Calculated properties

Mg2HgS2Se (P3m1)
functional: PET-OMat-S (machine-learned potential)
elastic tensor component C44: 14.42 GPa